Calculated properties

At the r²SCAN+SOC level, Ga at the Al position (GaAl) (14-fold site) in orthorhombic IrCuAl2 [Cmme, orthorhombic] (1 of 24 replaced) (remark: doubtful: it includes the strain energy of another functional's geometry) shows a substitution energy of 0.79 eV. According to r²SCAN+D3(BJ)-ATM+SOC, Hg at the In position (HgIn) in monoclinic InAt3 [C2/m, monoclinic] (1 of 8 replaced) (remark: doubtful: it includes the strain energy of another functional's geometry) has a substitution energy of 1.10 eV. According to r2SCAN meta-GGA, In at the Ge position (InGe) in cubic Ge3P4 [P-43m, cubic] (1 of 24 replaced) has a substitution energy of 0.32 eV. At the MS-PBEl level, Al at the Zn position (AlZn) in cubic NiZnAs [F-43m, cubic] (1 of 8 replaced) (remark: doubtful: it includes the strain energy of another functional's geometry) shows a substitution energy of -0.85 eV. At the MACE-MPA-0 (machine-learned potential) level, N substituting for C in HfZrC [P3m1] (1 in 9) shows a substitution energy of -1.85 eV. According to HSE06 hybrid DFT, Cd substituting for Ga (site 1 of 3) in InGa6Sb7 [P1] (1 in 12) (remark: doubtful: the cell isn't fully relaxed) has a substitution energy of 0.75 eV. At the DFT (PBEsol) level, Ca at the Zr position (CaZr) in cubic Zr4Co7Ge6 [Im-3m, cubic] (1 of 8 replaced) shows a substitution energy of 1.31 eV. At the DFT (PBEsol) level, Si at the C position (SiC) in cubic Ni3ZnC [Pm-3m, cubic] (1 of 8 replaced) shows a substitution energy of 0.57 eV. At the r2SCAN meta-GGA level, Cd substituting for In in Mg8Ag2In [Imm2] (1 in 4) shows a substitution energy of 0.10 eV. At the rVV10 level, In at the Ga position (InGa) (site 1 of 2) in monoclinic Cu11Ga3 [Pm, monoclinic] (1 of 6 replaced) (remark: doubtful: it includes the strain energy of another functional's geometry) shows a substitution energy of 0.58 eV. At the HSE06 hybrid DFT level, Cd at the Ti position (CdTi) in rhombohedral BaTiO3 [R3m, rhombohedral] (1 of 7 replaced) (remark: doubtful: it includes the strain energy of another functional's geometry) shows a substitution energy of 11.22 eV. At the HSE06 hybrid DFT level, Sb at the P position (SbP) in cubic YRu4P12 [Im-3, cubic] (1 of 24 replaced) (remark: doubtful: it includes the strain energy of another functional's geometry) shows a substitution energy of 1.30 eV. At the BEEF-vdW level, Nb at the Zr position (NbZr) in tetragonal ScZrBi [I4/mmm, tetragonal] (1 of 10 replaced) (remark: doubtful: it includes the strain energy of another functional's geometry) shows a substitution energy of 0.48 eV. At the rSCAN level, Cd at the Mg position (CdMg) in rhombohedral MgTe [R-3m, rhombohedral] (1 of 14 replaced) (remark: doubtful: it includes the strain energy of another functional's geometry) shows a substitution energy of 1.06 eV. At the r2SCAN meta-GGA level, Hf at the Ti position (HfTi) in orthorhombic ZrTi2N [Cmmm, orthorhombic] (1 of 18 replaced) shows a substitution energy of 0.25 eV. According to MACE-MPA-0 (machine-learned potential), Fe substituting for Mo in TiNbMo2 [P4/mmm] (1 in 16) has a substitution energy of -0.12 eV. At the optB88-vdW level, Hf substituting for Ag in Ag2O3 [Fdd2] (1 in 12) (remark: doubtful: it includes the strain energy of another functional's geometry) shows a substitution energy of -10.35 eV. According to HSE06 hybrid DFT, I at the Se position (ISe) in monoclinic Cs2AgNbSe4 [C2/c, monoclinic] (1 of 16 replaced) has a substitution energy of 0.87 eV. At the r2SCAN meta-GGA level, Cd substituting for In in CaLaZnIn [F-43m] (1 in 8) shows a substitution energy of 0.47 eV. At the DFT (PBEsol) level, As at the Ge position (AsGe) in orthorhombic Ba5Ge2Bi [Fmmm, orthorhombic] (1 of 8 replaced) (remark: doubtful: it relaxed to a cell whose proportions differ from the given one's by over 8%) shows a substitution energy of -1.14 eV. According to r²SCAN+rVV10, Sn at the Ga position (SnGa) (site 3 of 7) in monoclinic Ga7P5Sb2 [Cm, monoclinic] (1 of 21 replaced) has a substitution energy of 1.54 eV. At the DFT (PBEsol) level, Sn at the Bi position (SnBi) in triclinic CoBiAsO5 [P-1, triclinic] (1 of 4 replaced) shows a substitution energy of -0.29 eV. According to r²SCAN+SOC, Ru at the Pt position (RuPt) in fluorite-type PtSn2 (1 of 8 replaced) (remark: doubtful) has a substitution energy of 0.61 eV. At the DFT-LDA level, Na at the Hf position (Na_{Hf}) in cubic ordered Hf0.5Zr0.5V2 [F-43m, cubic] (1 of 4 replaced) (remark: doubtful: it includes the strain energy of another functional's geometry) shows a substitution energy of 2.82 eV.